Computed values

rhombohedral ZnMgSiGeO6 (space group #146) | PBE+D3 | ΔE_mix vs. R3 MgZnGe2O6 and R3 MgZnSi2O6 4.784 meV atom⁻¹